Simulation summary

With PBE0-D3(BJ)//ωB97X-D3(BJ), we obtain for gaseous As(SiH3)2 (name: bis(silyl)arsenic) (remark: not checked against measurements) a vertical ionisation energy (VIE) of 8.82 eV, a first adiabatic ionization energy (cation relaxes to a rearranged structure) of 7.93 eV, an EA (vertical) of 1.89 eV, an EA_ad of 2.14 eV and a vertical detachment energy of the anion of 2.31 eV.
Calculations on gaseous Ir(allyl)(CO)2⁻ (doublet, anion of: (allyl)dicarbonyliridium) with ωB97X-D3(BJ) yield a Hirshfeld charge q(Ir) of -0.09 e, a Hirshfeld partial charge on the allyl moiety of -0.42 e, a Hirshfeld fragment charge of each CO ligand of -0.24 e, a Hirshfeld atomic spin population of iridium of 0.14, a Hirshfeld spin population on the allyl ligand of 0.34 and a spin population per CO ligand (Hirshfeld) of 0.26.
With scalar-relativistic r2SCAN, we obtain for an isolated neutral Cu–La atom pair (pair energy minus the sum of the isolated-atom energies, lowest state found) (remark: not checked against measurements; r2SCAN's free La atom has a configuration that isn't the lowest in CCSD(T)) a V(r = 1 Å) of 151.8 eV, a V(r = 1.1 Å) of 93.34 eV, a V(r = 1.2 Å) of 58.38 eV, a V(r = 1.3 Å) of 36.63 eV, a V(r = 1.4 Å) of 22.72 eV and a V(r = 1.5 Å) of 13.74 eV.
Calculations on a Ga atom (neighbours O at 1.83, 1.86, 1.87, 2.04 and 2.06 Å; nearest metal Ga at 2.82 Å) in InGaZnO4 (amorphous) (defect-free, melt-quenched sample 3) with HSE06 ΔSCF on r2SCAN geometries (remark: not checked against measurements; a learned potential made the glass) yield a core-electron binding energy shift ΔCEBE of Ga 2p from the Ga mean in the defect-free film of -0.24 eV.
Calculations on the etch step (*Ge)2SiF2 + HF(g) → (*Ge)SiF3 + *GeH (HF breaking the Si-Ge back bond; once the site has reacted with 1 F2; Ge in place of two of the site's Si neighbours) on silicon (100)-(2×1) with a single fluorine on each dimer atom (in-plane supercell area: 1.18 nm2) with r2SCAN+rVV10 (remark: not checked against measurements) yield a reactant adsorption energy before reaction (negative means binding) of -0.37 eV and an energy of the product relative to the separated reactants of -1.16 eV.
Calculations on a shorted capacitor of wurtzite GaN (0001) between Zr-ended ZrN(111) electrodes (8 cation planes thick, rock-salt ZrN strained to fit the film, abrupt single-domain model) with LDA on r2SCAN+rVV10 geometries (remark: not checked against measurements; carriers spilled into the film in r2SCAN+rVV10, so barriers and fields reflect a pinned band edge, not the interface) yield an out-of-plane electric field E_z inside the film (negative if antiparallel to P) of 8.2 MV/cm.
Calculations on ZrCl4 adsorbed on the (0001) face of β-Si3N4 carrying 6.0 × 10¹⁴ cm⁻² NH2 and 6.0 × 10¹⁴ cm⁻² NH (molecularly adsorbed at 0.67 per nm²) with ωB97M-V//r2SCAN+rVV10 (remark: not checked against measurements) yield a ΔE_ads (negative means binding) of -1.40 eV.
Calculations on an O vacancy in amorphous In-Ga-Zn oxide (In:Ga:Zn = 3:1:2) with r²SCAN (remark: a learned potential made the glass; not checked against measurements) yield a σ(E_m,min) over sites, single vacancy hop, q = +2 of 0.24 eV.
With ωB97M-V//ωB97X-D3(BJ), we obtain for the gas-phase EI fragmentation pathway AsO2Br + e⁻ → AsOBr + O⁺ + 2e⁻ (remark: not checked against measurements) a thermochemical onset at 0 K of 16.51 eV.
With HSE, we obtain for Cr on Ga's site in beta-Ga2O3 [C2/m] (charge +1, spin 1, on the Ga site with 6 O at a mean 2.00 Å, about Cs symmetry, nucleus: O with 1 Cr at 1.85 Å and 2 Ga at 1.89 Å, 1.85 Å from the atom with the most spin) an a_iso(¹⁷O) of 7.33 MHz, an anisotropic part b of the ¹⁷O hyperfine interaction (A∥ = a_iso + 2b) of 5.11 MHz, a quadrupolar coupling constant χ of oxygen-17 of 3.87 MHz, an asymmetry parameter of the electric-field-gradient (EFG) tensor of 0.47, a spin-up minus spin-down electron count in the atom's Voronoi cell of -0.049 electrons and a spin-up minus spin-down s occupation in the atom's PAW sphere of -0.002 electrons.
Calculations on the abstraction reaction RhH(CO)4 + H → Rh(CO)4 + H2 in the gas phase with CCSD(T)//ωB97X-D3(BJ) (remark: the same calculation in ωB97M-V missed its lab check on transition metals' reaction enthalpies) yield a heat of reaction ΔH at 298 K of -142.1 kJ mol⁻¹.
With rev-vdW-DF2, we obtain for CH3N(C)CHC(a) → CH3NC(a) + CHC(a) on the cobalt (0001) surface a TS C···N distance (bond cleavage) of 2.18 Å, an imaginary frequency of the transition state (magnitude, rigid slab) of 351 1/cm, a net Bader charge of the adsorbate at the transition state of -1.02 e and an E_ZPE(TS) − E_ZPE(IS) of -0.11 eV.
Calculations on the gas-phase reaction Cu(hfac)(cod) → Cu(hfac) + cod (cod: 1,5-cyclooctadiene, hfac: hexafluoroacetylacetonate) with r2SCAN+rVV10//PBE0-D3(BJ) (remark: not checked against measurements) yield a ΔH_rxn at 298 K of 223.0 kJ mol⁻¹.
Calculations on a single Cu adatom on bare bixbyite In2O3(111) (adsorbed without reacting with the surface) with GGA-PBEsol (remark: the same calculation in r2SCAN+rVV10 missed its lab check) yield an E_b = E_slab + E_atom − E_slab+atom of 3.03 eV.
With PBE0-D3(BJ), we obtain for the gas-phase reaction P(OiPr)3 → P(OH)(OiPr)2 + propene an imaginary frequency of the transition state (absolute value) of 1488 1/cm, a C···H separation in the TS structure for the bond undergoing scission of 1.263 Å, an O···C separation in the TS structure for the bond undergoing scission of 2.205 Å and a length of the incipient O-H bond at the first-order saddle point of 1.441 Å.
With rev-vdW-DF2, we obtain for cyclo[CH2CH2CHCHCH] adsorbed on Pt(111) a Bader net charge Q_ads of 0.13 e, a ΔΦ_ads at an area of 1.29 nm² per adsorbate of -0.84 eV and an ω_max of the adsorbate (harmonic) of 3006 1/cm.
With RPBE on r2SCAN geometries, we obtain for Ru in solid solution in CW2 [P-31m] (chemical potentials bounded by the elemental phases or spontaneous vacancy formation, competing compounds not considered) (remark: the same calculation in r2SCAN missed its lab check) an activation energy for W-vacancy-mediated diffusion at equilibrium under W-rich conditions, referenced to the most stable site of 3.94 eV and an activation energy for W-vacancy-mediated diffusion at equilibrium under C-rich conditions, referenced to the most stable site of 3.89 eV.
Calculations on an O atom (neighbours Ga at 1.79 Å (which has 3 O), Zn at 1.94 Å (5 O), Zn at 1.97 Å (4 O); 2.89 Å from the defect) at an O vacancy (charge +1; the missing O was bonded to 3 Ga; nearest metals Ga at 1.6 Å, Ga at 1.9 Å, Ga at 2.7 Å, Zn at 3.2 Å and Zn at 3.2 Å) in amorphous Ga-Zn-O with Ga:Zn = 1:1 with r²SCAN (remark: a learned potential made the glass; this form is never the stable one in HSE06) yield a s-like net spin within the atom's PAW radius of 0.003 electrons and an atomic p spin population (PAW sphere) of 0.087 electrons.
Calculations on the reaction Ge2H6(g) → Ge2H5* + H* (dissociative adsorption; Ge2H5 goes to the Ge atom and H to the Si atom) at the two atoms of one dimer (bare Si and bare Ge) on otherwise H-covered Si(001)-2×1 (2.36 nm² cell) with r2SCAN+rVV10 (remark: not checked against measurements) yield a reactant adsorption energy (negative if bound) of -0.55 eV and an E(product) − E(separated reactants) of -2.42 eV.
Calculations on the band of the O-H stretch of hydrogen-bonded OH2 bonded to Al (the 2nd highest in wavenumber of 6 such; one mode per cell) on AlN(0001) surface with 75% of the surface Al sites terminated by OH and 25% by H2O (slab model with a cell area of 1.0 nm²) with rev-vdW-DF2 (remark: the slab has an unscreened polarization field) yield an average length of the stretching bonds of 1.019 Å.
With LAK, we obtain for B3V2 [Cmcm] (r2SCAN-relaxed structure, c < a < b) a ballistic-limit conductance per cross-sectional area, current crossing the (001) plane of 0.861 ×10¹⁵ S/m², a ballistic-limit conductance per cross-sectional area, current crossing the (100) plane of 0.752 ×10¹⁵ S/m², a ballistic-limit conductance per cross-sectional area, current crossing the (010) plane of 0.616 ×10¹⁵ S/m², a ballistic-limit conductance per cross-sectional area, current crossing the (110) plane of 0.749 ×10¹⁵ S/m², a ballistic-limit conductance per cross-sectional area, current crossing the (101) plane of 0.770 ×10¹⁵ S/m² and a ballistic-limit conductance per cross-sectional area, current crossing the (011) plane of 0.857 ×10¹⁵ S/m².
With r²SCAN, we obtain for a Ga atom (bonded to 4 O; 2.46 Å from the defect) at an O vacancy (charge +2; the missing O was bonded to 3 Ga; nearest metals Ga at 2.5 Å, Ga at 2.6 Å, Ga at 2.8 Å, Zn at 3.5 Å and Ga at 3.6 Å) in amorphous In-Ga-Zn oxide (In:Ga:Zn = 1:2:1) (remark: such values missed their lab check; a learned potential made the glass; includes a lasting rearrangement of the glass) a ⁷¹Ga NMR quadrupolar coupling parameter C_Q of 22.6 MHz and an EFG tensor asymmetry of 0.83.
With transition-state theory on HSE06-D3(BJ)//r2SCAN+rVV10, we obtain for the reaction [C2H3O2]* + Mo(cht)(CO)3 → [C2H3O2]Mo(cht)(CO)2* + CO (Mo(cht)(CO)3 = tricarbonyl(cycloheptatriene)molybdenum) at a full inhibitor layer of acetic acid (bound by AcOH + OH* → C2H3O2* + H2O; 5.4 per nm²), less one molecule per cell, on amorphous Al2O3 surface with an OH density of 7.2 nm⁻² (1.11 nm² slab cell, gas phase at 10 Pa) (remark: not checked against measurements; one patch of a glass that a learned potential made; the reference layer relaxed to a lower form; the slab has a lower form; with estimated vibrations) an E_a,des of the gaseous product at 250 °C (Arrhenius) of 0.18 eV and a decadic logarithm of the rate constant for release of the gaseous product from the surface in s⁻¹ at 250 °C of 12.7.
Calculations on the aqueous cleavage of the Ga-O bond of GaF2(H2O)-OGa(OH)2(H2O) (a cluster model of Ga2O3) by HCl (3 further explicit waters, etchant at 1 mol/L, its parts already together, a path on which the metal first binds the new group) with ωB97M-V/C-PCM//B3LYP-D4 (remark: this method missed its lab check; includes the metal's uptake of water; the metal may hold too few waters; forms with a further bridge, which can be much lower, were left out) yield a G_rel of the reactant complex (RC) at 25 °C, with the infinitely separated reactants set to zero of -52.3 kJ mol⁻¹, a Gibbs free energy change at 25 °C from the separated reactants to transition state 1 (Ga-Cl bond-forming step) of -1.5 kJ mol⁻¹, a ΔG of the intermediate vs. separated reactants (bond intact, new ligand other than H2O on the metal, 25 °C) of -51.7 kJ mol⁻¹, a G_rel(TS2) at 25 °C (Ga–O bond rupture, isolated reactants = 0) of -35.5 kJ mol⁻¹ and a G_rel of the product complex (25 °C, reference: infinitely separated reactants) of -34.1 kJ mol⁻¹.